Simulation summary

Task: estimate the HSE12 result for MgGa2GeN4 (space group I-42m).
Answer: calculated band gap 3.84 eV

Task: estimate the HSE03 result for Ta6Nb (space group C2/m).
Answer: calculated band gap 0.00 eV

Q: What does r2SCAN give for the (010) W2Mo2Co surface (space group Cm) (d_slab = 4.7 Å)?
A: The surface energy is 3.33 J/m2.

Q: What does r2SCAN+SOC give for Sb substituting for Bi (site 2 of 2) in LiIrBi2O6 (space group R3) (1 in 6) (remark: doubtful: it includes the strain energy of another functional's geometry)?
A: The substitution energy is -0.53 eV.